Computed values

[r2SCAN on r2SCAN+rVV10 geometries] amorphous HfO2 with a surface OH density of 6.7 nm⁻², surface Hf atom (bonded to 6 O, and to F of the adsorbate; 3.3 Å below the adsorbate-free surface's top heavy atom) beside intact adsorbed CH2F2, adsorbed at an areal density of 0.84/nm² (remark: one small patch, and a learned potential made the glass): ground-state q_Bader(Hf) = 2.62 e, Bader charge on core-ionised Hf, counting the hole's positive charge = 2.77 e